Computed values

| Formula | Case | Method | Remark | Result |
|---|---|---|---|---|
| beta-SiC | iron-on-carbon substitution (Fe_C) | r2SCAN with HSE06 band edges | less sure for a partly filled d or f shell; an unsure finite-size correction; this method missed its lab check | (3+/2+) level relative to the valence band maximum 0.40 eV; (3+/2+) level's depth below the conduction band minimum 1.83 eV |
| monoclinic HfO2 | silicon-on-oxygen substitution (Si_O), Wyckoff 4e, neighbour shell 3 × Hf + 1 × O, d_avg = 2.19 Å | DD-RSH-CAM | - | (4+/2+) level relative to the valence band maximum 4.07 eV; (4+/2+) level's depth below the conduction band minimum 2.71 eV; (2+/0) level relative to the valence band maximum 5.08 eV; (2+/0) level's depth below the conduction band minimum 1.70 eV; (0/2-) level relative to the valence band maximum 5.45 eV; (0/2-) level's depth below the conduction band minimum 1.33 eV |
| 3R-InSe | iodine-on-selenium substitution (I_Se), site 3a, first coordination shell 3 × In, average site–In distance 2.65 Å | r2SCAN+rVV10 with HSE06 band edges + a hydrogenic model with r2SCAN's band mass | this method missed its lab check | (1+/0) level relative to the valence band maximum 1.14 eV; (1+/0) level's depth below the conduction band minimum 0.02 eV |
| substitutional Nb on the Pt site in freestanding 1T-PtSe2 monolayer | - | HSE | such values missed their lab check | (1+/0) level relative to the valence band maximum 0.74 eV; (1+/0) level's depth below the conduction band minimum 1.24 eV; (+1/0) charge transition level relative to the vacuum level -5.39 eV |